crystal	symmetry	case	theory	phonon thermal conductivity along the c axis at 400 K from r2SCAN Boltzmann transport calculations [W m⁻¹ K⁻¹]
MgO	Fm-3m	temperature: 400, grain: 20	r2SCAN	41.32